Computed values

compound; space group; method; result
KHg2MnCl8; P-1, #2; r2SCAN+U+rVV10 shifted to the HSE06 gap; "refractive index (589 nm, 47° from c) 1.95; RI at 589 nm (vibration direction 27° from b) 2.14; RI at 589 nm (vibration direction 30° from a) 2.22"
Sr5Au2In; I4/mcm; r²SCAN; "T_lum (film thickness 10 nm) 40 %; energy width ΔE of the hyperbolic window 0.00 eV; ⟨ε2^inter⟩ (800–2500 nm) 30"
BaNi2Ga2; P2_1/c, #14; r²SCAN; computed energy band gap 0.0 eV
Mg3Sn2; R-3c, #167; r²SCAN; "real part of the dielectric function at 633 nm 23; imaginary permittivity ε″ at 633 nm 13"
Sn6Se5S; C2/m, #12; r2SCAN+rVV10; elastic stiffness constant C46 22.7 GPa
Hf4NbC5; I4/m, #87; r²SCAN; "spectral reflectance R(λ) at 450 nm 39 %; spectral reflectance R(λ) at 550 nm 41 %; spectral reflectance R(λ) at 633 nm 41 %; spectral reflectance R(λ) at 650 nm 41 %"
InCrSe3; P2_1/m, #11; r2SCAN+rVV10; "conduction-band effective mass along the [101] axis 0.50 mₑ; me*[010] 0.53 mₑ; electron effective mass along a direction 19° from [10−1] 5.4 mₑ"
Cu5Si2; Cmcm, #63; r²SCAN; "mean Bader charge on copper atoms -0.04 e; mean Bader charge on silicon atoms 0.11 e"
Pt3V2S8; Pbam, #55; HSE; computed energy band gap 0.8 eV
LaMgNiAl; Amm2, #38; r²SCAN; "energy width ΔE of the hyperbolic window 0.00 eV; ⟨ε2^inter⟩ (800–2500 nm) 35"
BiMn3(BO3)4; C2, #5; r2SCAN+U; "band-gap shift per unit pressure -3.5 meV/GPa; computed volumetric deformation potential of the energy gap 0.46 eV; computed dE_g^dir/d ln V 1.21 eV; logarithmic volume derivative of the magnetic moment 0.23; K 133 GPa"
triclinic CaSi2O5; -; r²SCAN; "Si 3p orbital occupancy per atom 0.9; VBM-referenced center of mass of the occupied Si 3p partial DOS -5.20 eV; O 2p orbital occupancy per atom 5.2; VBM-referenced center of mass of the occupied O 2p partial DOS -2.96 eV"
SrLa3In4; P4/mmm; r²SCAN; "mean Bader charge on strontium atoms 1.26 e; mean Bader charge on lanthanum atoms 1.21 e; mean Bader charge on indium atoms -1.22 e"
Hf3V8Mo; P3m1; r²SCAN; volume 16 Å3/atom
IrGe13Si17P; Pm, #6; r²SCAN; E_f 0.0 eV per atom
Rb3LaCe2S6; C2/m, #12; r2SCAN+rVV10; "average Bader volume per Rb atom 28.3 Å³; average Bader volume per La atom 21.5 Å³; average Bader volume per Ce atom 20.8 Å³; average Bader volume per S atom 35.0 Å³"
BaNiGe; C2/m; r²SCAN; "minimum Ni–Ge interatomic distance 2.31 angstrom; minimum Ba–Ni interatomic distance 3.11 angstrom"
WRuZn; P4/nmm, #129; r²SCAN; ⟨ε2^inter⟩ (800–2500 nm) 27
Cs3EuF6; R-3m, #166; r²SCAN; net spin moment 0.6 μB per atom
CaPdAl4; Cmcm; r²SCAN; worst-axis ρ0λ 24.5 ×10⁻¹⁶ Ω m²
LaAgZn11; C2/m, #12; r²SCAN; "average Bader volume per La atom 22.1 Å³; average Bader volume per Ag atom 18.4 Å³; average Bader volume per Zn atom 15.3 Å³"
Ni2Pd6Zn; Fmmm, #69; r²SCAN; net spin moment 0.3 μB per atom
Tl2ZrI2Cl4; C2/m, #12; r2SCAN+SOC; "spin-splitting energy ΔE (VB) 0.00 meV; spin-splitting parameter α of the valence band 0.00 eV Å; conduction-band spin splitting 0.00 meV; coefficient α of the linear-in-k spin splitting in the conduction band 0.00 eV Å"
C16H12N2O4PbS; P-1; r2SCAN+rVV10; E_f -0.3 eV per atom